Calculated properties

tetragonal WB, Fuchs–Sondheimer p = 0, no grain-boundary scattering, averaged over orientations
functional: RPBE + a Boltzmann size-effect model
remark: not checked against measurements; its bulk resistivity comes from a calculation that missed its lab check
thin-film resistivity at 295 K (5 nm thick): 28.2 μΩ cm
thin-film resistivity at 295 K (10 nm thick): 22.7 μΩ cm
thin-film resistivity at 295 K (20 nm thick): 19.9 μΩ cm
thin-film resistivity at 295 K (50 nm thick): 18.3 μΩ cm

AlIr [Pm-3m], neutral Al-site vacancy
functional: PBEsol on r2SCAN geometries
remark: not checked against measurements
formation energy (against bulk Al): 1.52 eV

MoCl2F4 + HCl → MoCl3F3 + HF (gas-phase protonolysis)
functional: ωB97M-V//ωB97X-D3(BJ)
Eckart tunneling factor at the highest transition state (100 °C): 1.2
Eckart tunneling factor at the highest transition state (200 °C): 1.1
Eckart tunneling factor at the highest transition state (300 °C): 1.1
Eckart tunneling factor at the highest transition state (400 °C): 1.1

H_i near the a-Al2O3/a-SiO2 interface, 1.5 Å inside a-Al2O3 from interface 1, coordinated by 1 O (q = +1) or 2 Al (q = -1)
functional: TASK
remark: one site in one model; the H stays a proton, with its electrons on the stack's own atoms; its depth differs with its charge; the same calculation in HSE06 missed its lab check
effective correlation energy U (charge 0): -3.81 eV

the reaction (CH3)2NNH2* → N(CH3)2* + NH2* on Ru(0001) precovered with 1.3 dmpd per nm², 1.59 nm² cell, dmpd: 2,4-dimethylpentadienyl
functional: harmonic transition-state theory on RPBE//rev-vdW-DF2
remark: may be too fast, as any rise to the separated fragments isn't counted
log10 of the forward rate constant in s⁻¹ (200 °C): 8.7
log10 of the forward rate constant in s⁻¹ (300 °C): 9.5
log10 of the forward rate constant in s⁻¹ (400 °C): 10.1

bare h-La2O3(0001), C atom (in C3H9Si; bonded to 3 H and Si; one of 3 alike) of reacted SiMe3Cl (split into C3H9Si (on O) and Cl (on La)), coverage 0.83 × 10¹⁴ cm⁻²
functional: r2SCAN on r2SCAN+rVV10 geometries
remark: other products may be lower
Bader charge of C (ground state): -0.80 e
range of the initial-state C 1s shifts over the like atoms (highest less lowest): 0.05 eV

α-GaN, Sc–Mn defect pair (Sc_Ga–Mn_Ga), charge +1, spin 3/2, about Cs symmetry, nucleus: Ga with 4 N at 1.93 to 1.97 Å, 3.19 Å from the atom with the most spin, mean of 2 alike
functional: HSE06
quadrupole coupling eQVzz/h of ⁶⁹Ga: 13.4 MHz
field-gradient asymmetry η: 0.31
net spin on the atom (in its Voronoi cell): 0.013 electrons
net s spin on the atom (in its PAW sphere): 0.005 electrons
net p spin on the atom (in its PAW sphere): 0.009 electrons
net d spin on the atom (in its PAW sphere): 0.001 electrons

amorphous In-Ga-Zn-O (In:Ga:Zn = 1:1:4), O atom (bonded to 1 In and 3 Zn at 2.00 to 2.12 Å), non-defective cell, melt-quench realization 5
functional: r²SCAN
remark: such values missed their lab check; a learned potential made the glass
quadrupole coupling C_Q of ¹⁷O: 3.75 MHz
field-gradient asymmetry η: 0.23

HfB2 [P6/mmm], F migration by the interstitial mechanism, at the highest saddle for diffusion in three dimensions, F next to 2 B
functional: r²SCAN
shortest F-B distance: 1.48 Å
distance of F from the nearest ideal B site: 1.02 Å
length of F's hop: 3.48 Å

reaction Sc(Me-amd)3* → Sc(Me-amd)2* + Me-amd* on Al/Sc-terminated Al3Sc(111) precovered with 10.3 Sc per nm², 2.03 nm² cell, Me-amd: N,N'-dimethylacetamidinate
functional: harmonic transition-state theory on RPBE//rev-vdW-DF2
remark: the surface itself rearranges; the program warned about an electronic state; may be too fast, as any rise to the separated fragments isn't counted
log10 of the forward rate constant in s⁻¹ (200 °C): 8.7
log10 of the forward rate constant in s⁻¹ (300 °C): 9.4
log10 of the forward rate constant in s⁻¹ (400 °C): 10.0
log10 of the reaction probability per collision from the gas (300 °C): 0.0

gaseous IF3, name: iodine trifluoride
functional: binary-encounter-Bethe (BEB) theory on G0W0 levels//ωB97X-D3(BJ)
remark: not checked against measurements
electron-impact ionization rate coefficient (Maxwellian electrons, kT = 2 eV): 6.1e-17 m³/s
electron-impact ionization rate coefficient (Maxwellian electrons, kT = 3 eV): 6.8e-16 m³/s
electron-impact ionization rate coefficient (Maxwellian electrons, kT = 5 eV): 5.9e-15 m³/s
electron-impact ionization rate coefficient (Maxwellian electrons, kT = 10 eV): 3.9e-14 m³/s

gaseous Re(NH2), name: amidorhenium
functional: binary-encounter-Bethe (BEB) theory on G0W0 levels//ωB97X-D3(BJ)
remark: not checked against measurements
total electron-impact ionization cross section at 50 eV: 10.3 Å²
total electron-impact ionization cross section at 70 eV: 10.3 Å²
total electron-impact ionization cross section at 100 eV: 9.75 Å²
total electron-impact ionization cross section at 200 eV: 7.53 Å²
total electron-impact ionization cross section at 500 eV: 4.36 Å²
total electron-impact ionization cross section at 1000 eV: 2.63 Å²

amorphous In2O3, reaction In-O + HBr → In-Br + H-O of one molecule with one In-O bond, at one 2.19 Å bond picked as typical, with the attacked In bonded to 6 O, and the leaving O to 4 In at angles of 97°, 98° and 99° to the bond
functional: PBE0-D3(BJ) on r2SCAN+rVV10 geometries
remark: the same calculation in r2SCAN+rVV10 missed its lab check on reaction energies; a learned potential made the glass; other bonds change too; the search is unsure in glasses with a metal; the molecule falls apart with no barrier
reaction energy (from the free gas and the empty glass, negative if favourable): 1.00 eV

SiHF2CH3 + HF → SiHF3 + CH4 (gas-phase protonolysis)
functional: PBE0-D3(BJ)//ωB97X-D3(BJ)
reaction enthalpy at 298 K: -136.3 kJ/mol

ordered Hf0.5Zr0.5O2 [P-1], substitutional Pt on the Hf site, chemically ordered alloy
functional: DD-RSH-CAM
remark: a charge may not be stable; the carriers may be the host's own
highest stable charge: 2 e

single Cu adatom on Al(111) with Ti in a quarter of its top layer
functional: r2SCAN+rVV10
remark: this method missed its lab check on metal adatoms; the adatom is metastable, as it's lower once it enters or rearranges the surface; the added element's arrangement is assumed
adsorption energy from the free atom (negative if bound): -3.052 eV